As₃In₄Sb (space group P-43m) by DFT (PBEsol) (remark: doubtful: the k-mesh, or the interpolation on it, may be too coarse) => arithmetic mean of the Voigt and Reuss shear moduli 16.58 GPa, VRH Young's modulus 44.95 GPa, C11 68.24 GPa, C12 43.45 GPa, C44 20.15 GPa, VRH Poisson's ratio 0.355